a Si vacancy near the interface of SiO2 on Si(001) under 1.5% biaxial tension (7.6 Å into Si from interface 1, 4-fold Si-coordinated site) was studied in TASK (remark: one site in one model; the same calculation in HSE06 missed its lab check), where its ε(0/-1) − E_VBM, Si equals 0.34 eV.
Within HISS, a near-interface N-Si2 dangling bond in the Si3N4/Si(001) system (z = 0.1 Å into amorphous Si3N4, with z = 0 at interface 2) (remark: one site in one model; one charge is only metastable; the glass itself may hold the carrier; the same calculation in HSE06 missed its lab check) is found to have an ε(+1/0) − E_VBM, Si of -0.63 eV.
an O vacancy near the interface of Al2O3 on Si(001) (6.7 Å into the amorphous Al2O3 from interface 1, the upper (001) face of Si against Al2O3, at a site bonded to 3 Al) was studied in TASK (remark: one site in one model; a metastable level in HSE06; includes a wider rearrangement of the stack; not converged with the cell's size; the same calculation in HSE06 missed its lab check), where its ε(+1/0) − E_VBM, Si equals 0.50 eV.
an O vacancy near the interface of HfO2/SiO2 on Si(001) (in a-HfO2, 4.5 Å from interface 2, the first SiO2–HfO2 interface, 3-fold Hf-coordinated site) was studied in HSE06 (remark: one site in one model; one charge is only metastable; the glass itself may hold the carrier; a nearby site is lower; a lower state of another sort isn't counted; not converged with the cell's size; a lower structure may be missing; this method missed its lab check), where its ε(+2/+1) − E_VBM, Si equals 1.69 eV, its CTL (+2/+1) depth below the Si CBM equals -0.57 eV, its thermodynamic charge-state transition energy (+2/+1) measured from the valence band top of amorphous SiO2 equals 5.20 eV, its depth of the (+2/+1) defect level below the conduction band edge of amorphous SiO2 equals 2.28 eV, its thermodynamic charge-state transition energy (+2/+1) measured from the valence band top of amorphous HfO2 equals 4.88 eV and its depth of the (+2/+1) defect level below the conduction band edge of amorphous HfO2 equals 0.67 eV.
Within r2SCAN, an O vacancy with added 2 H near the interface of Si4O5N2 on Si(001) (0.3 Å into the amorphous Si4O5N2 from interface 1) (remark: one site in one model; one charge is only metastable; the passivant doesn't stay bonded at the defect; the same calculation in HSE06 missed its lab check) is found to have an ε(+2/+1) − E_VBM, Si of -0.07 eV, an ε(+2/0) − E_VBM, Si of -0.95 eV and an ε(+1/0) − E_VBM, Si of -1.82 eV.
Within HSE06, a Si vacancy near the HfO2/Si(001) interface (interface 1: upper (001) face of Si next to HfO2, distance into Si: 1.7 Å, site coordination: 4 Si) (remark: one site in one model; one charge is only metastable; includes a wider rearrangement of the stack; not converged with the cell's size; this method missed its lab check) is found to have an ε(+1/0) − E_VBM, Si of 1.32 eV, a CTL (+1/0) depth below the Si CBM of -0.20 eV, a thermodynamic charge-state transition energy (+1/0) measured from the valence band top of amorphous HfO2 of 3.51 eV and a depth of the (+1/0) defect level below the conduction band edge of amorphous HfO2 of 2.04 eV.